DFT results

We ran HSE06 on K2MgSnTe4 in I-42m and found that its calculated min. direct gap is 1.78 eV and its calculated band gap in the presence of spin-orbit coupling is 1.48 eV.
When Ca2CuH6 in Fm-3m is calculated with r²SCAN (remark: the magnetic order is undecided), the largest atom-resolved magnetic moment is 0.07 μ_B, the magnetic polarization J is 0.03 T, the abs(P(EF)) is 12 % and the energy of the lowest non-ferromagnetic order relative to the ferromagnetic state is 1 meV per magnetic atom.
We ran r2SCAN+rVV10 on KNaAl2Se4 in P4/mcc and found that its volumetric mass density is 3.73 g/cc, its energy above the convex hull of competing phases is 19 meV/atom and its E_coh is 3.80 eV atom⁻¹.
We ran PET-OMAD, harmonic (on a structure that the potential relaxed and DFT didn't) on ScMoC2 in P63/mmc and found that its lowest Γ-point optical phonon frequency from a machine-learned potential (negative if imaginary) is 134 cm-1, its highest zone-centre mode wavenumber from an ML force field neglecting LO/TO splitting is 700 cm-1, its lowest cell-doubling zone-boundary phonon frequency (MLIP, imaginary modes shown as negative) is 78 cm-1, its wavenumber of the largest imaginary mode from a machine-learned force field (written as negative, 0 if absent) is 0 cm-1, its upper limit of the phonon spectrum predicted by an ML potential is 700 cm-1 and its MLIP-predicted mean phonon wavenumber is 423 cm-1.